[r2SCAN-D4//ωB97X-D3(BJ)] gas-phase conversion of Mo(CH2CHCH2)4 to Mo(CH2CHCH2)3(NH2NH) via protonolysis by N2H4 with release of CH3CHCH2 (remark: the same calculation in ωB97M-V missed its lab check on activation energies): enthalpic barrier at 298 K from infinitely separated reactants along the singlet reaction path = 60.5 kJ mol⁻¹
[r2SCAN ΔSCF] alpha-Al2O3, Y(Al)–Zr(Al) complex, charge +1, atom: Y with 9 O at 2.05 to 2.99 Å, part of the defect (remark: such values missed their lab check, which had only other elements): Y 3d XPS chemical shift vs. Y on the Al site (q = 0) = 0.50 eV, initial-state contribution to the Y 3d core-level shift relative to substitutional Y on the Al site in charge state 0 = 0.55 eV, final-state screening term in ΔE_B(Y 3d) relative to Y_Al(q = 0) = -0.05 eV
[r2SCAN+rVV10//rev-vdW-DF2] reaction acac* → CH3CCHC(CH3)O* + O* on Al/Cu-terminated θ-CuAl2(101), acac: acetylacetonate (remark: not checked against measurements; the surface itself rearranges): reaction energy at infinite separation of the adsorbed species = -0.97 eV
[optB88-vdW//rev-vdW-DF2] the reaction Si3H8* → SiH3SiH2SiH2* + H* on Ni/Si-terminated NiSi(111) precovered with 1.7 CH2CHCH2 per nm², 1.16 nm² cell (remark: the same calculation in rev-vdW-DF2 missed its lab check on clean surfaces' barriers; the saddle has no imaginary mode on a rigid slab; the saddle is mainly another motion than the bond's breaking; it binds differently on the clean surface): change in transition-state energy from the clean surface, with both energies relative to the gas = -0.08 eV
[r2SCAN+rVV10] rock salt AlN with Mg on 12.5% of the cation sites and Zr on 12.5% of the cation sites, stress-free, one quasi-random Al36Mg6Zr6N48 cell (remark: this method missed its lab check): ΔE relative to wurtzite = 233.3 meV per formula unit
[r2SCAN+rVV10] O-deficient, K-doped monoclinic Hf0.5Zr0.5O2 (P21/c), 6.25% of cation sites holding K and 4.69% of O sites empty for charge neutrality, zero stress, one Hf15Zr15K2O61 special quasirandom structure (SQS): effective CN of K = 5.2, average bond length of K = 2.544 Å, effective CN of Hf = 6.5, average bond length of Hf = 2.118 Å, effective CN of Zr = 6.4, average bond length of Zr = 2.130 Å
[rev-vdW-DF2] (110) face of bare tungsten, ordered monolayer of the carboxylic acid C7HF5O2 (R-COOH → RCOO* + ½ H2, R = pentafluorophenyl), 2.83 molecules/nm², 1 per cell (remark: not checked against measurements; a carboxylate has bent over, and binds through its carbon too): reaction energy per molecule relative to the uncoated surface and gas-phase molecules (negative = favorable) = -2.55 eV, energy change per unit area on reaction of the gas with the uncoated surface (negative if energy is released) = -7.2 eV/nm²
[r2SCAN+rVV10] Al-substituted rutile TiO2 (8-f.u. supercell, 2 Al_Ti, 1 oxygen vacancy), (110) film held at 50% of the full epitaxial strain for a RuO2 substrate, most favorable configuration found, Cm (No. 8), ideal rutile coordinate system with a ≤ b (remark: not checked against measurements; the film keeps a shear from its dopants' order): cell length a = 4.498 Å, lattice parameter b = 4.498 Å, cell parameter along the c axis = 3.030 Å
[LAK on r2SCAN geometries] amorphous multicomponent oxide with In, Ga and Zn cations in a mole ratio of 5:1:6, O atom (bonded to 2 In and 2 Zn; 3.91 Å from the defect) at interstitial H (charge -1; as H on metal; nearest metals Zn at 1.6 Å, In at 2.0 Å, In at 3.3 Å, In at 3.3 Å and Zn at 3.4 Å) (remark: such values missed their lab check; a learned potential made the glass; usually not the lowest form at this charge): ¹⁷O quadrupolar coupling constant C_Q = 4.58 MHz
[HSE06 hybrid DFT] C (Fd-3m), Mo on C's site, charge -1, spin 1/2, about D2d symmetry, nucleus: C with 4 C at 1.53 to 1.55 Å, 4.38 Å from the atom with the most spin, mean of 4 alike: A(¹³C) principal value (smallest in magnitude) = 2.19 MHz, principal ¹³C hyperfine coupling constant of intermediate magnitude = 2.27 MHz, ¹³C hyperfine tensor eigenvalue with the largest absolute value = 2.97 MHz, core-polarization correction to the ¹³C Fermi-contact hyperfine coupling = 0.02 MHz
[TASK] Sn replacing Ga, plus added H, near the interface of an amorphous HfO2 layer on amorphous InGa3Zn2O8, within non-crystalline InGa3Zn2O8, 1.2 Å from interface no. 1 (remark: one site in one model; one charge is only metastable; the glass itself may hold the carrier; includes a wider rearrangement of the stack; its depth differs with its charge; the same calculation in HSE06 missed its lab check): thermodynamic transition level ε(+2/0) relative to the valence band maximum of amorphous InGa3Zn2O8 = 3.26 eV
[ωB97M-V/SMD//B3LYP-D4] TS1 along the solution-phase (water) Si-Si bond-cleavage path of SiH(SiH3)2-SiH3, a Si cluster model, by HF, 4 further explicit waters, etchant at 1 mol/L, associative path; at this point: Si-F forms and 2 H transfers: WBI of the Si–Si bond to the leaving group = 0.85, intrinsic atomic orbital partial charge on the central silicon atom = 0.29 e, intrinsic atomic orbital (IAO) charge of the departing silicon = 0.21 e, Wiberg bond index of the forming Si–F bond = 0.21
[r2SCAN+rVV10] clean (0001) surface of ruthenium, band of the bend of CH bonded to two C and Ru (mixed with the C-C stretch of CH bonded to two C and Ru; the highest in wavenumber of 7 such; 2 modes per cell) at the reacting site after the step RuCp2 → Ru(C5H5)* + C5H5*, 1.0 nm² per periodic cell (remark: the product may have lower forms): participation of the named motion in the band = 62 %
[r2SCAN+rVV10] single Re atom on unsupported 1H-phase WS2 monolayer with one substitutional O at an upper-face S site, at the site with the largest binding energy (remark: a lower state that displaces an atom of the sheet isn't counted): Δz from the sheet mid-plane (positive upward) = -1.53 Å, Bader charge of Re = 0.66 e, Hirshfeld moment on Re = 0.31 Bohr magnetons, total magnetic moment = 1 Bohr magnetons, minimum Re–S separation = 2.23 Å, minimum Re–W separation = 2.25 Å
[PBEsol on r2SCAN geometries] Sb on Mo's site in amorphous MoN, mean over sites (remark: not checked against measurements; a learned potential made the glass; other atoms move most in some hops; some hops don't start from their lowest state; sites were chosen for an easy hop of the host's atom): vacancy exchange barrier with a neighboring Mo vacancy = 0.62 eV
[RPBE//rev-vdW-DF2] CH3 on the Si-terminated (112) surface of tetragonal MoSi2 bearing 2.4 (CH3)3CN species per nm², slab cell with a surface area of 1.65 nm² (remark: the same calculation in rev-vdW-DF2 missed its lab check on clean surfaces; the clean surface's cell may differ in width): E_ads − E_ads(clean surface), positive if weaker = 0.66 eV